Calculated properties

formula, space group, functional, remark, heat of formation [eV/atom]
tetragonal Mg2CuGaSe4, #121, DFT-PBEsol, -, -0.81
tetragonal CaYSb, #129, DFT-r2SCAN, -, -0.98
cubic RbYRuH6, #216, DFT (LDA), -, -0.46
trigonal BaSr2Bi2, #164, DFT-HSE06, -, -1.08
rhombohedral In3BPSb3, #160, r2SCAN+SOC, -, 0.07
hexagonal calcium monophosphide, #187, DFT-PBEsol, -, -1.09
BaRuZnGe2, I-4m2, revTPSS, -, -0.33
cubic CaLa2Se4, #227, DFT-PBEsol, -, -1.89
monoclinic Ba2BiSbO6, #12, r2SCAN+D4, -, -2.29
Hf3S4Se2, P3m1, HSE06+D3(BJ), doubtful: it includes the strain energy of another functional's geometry, -1.75
hexagonal Ti4GaC2P, #187, DFT-HSE06, -, -1.02
orthorhombic BaZn2SiGe, #44, DFT (LDA), -, -0.31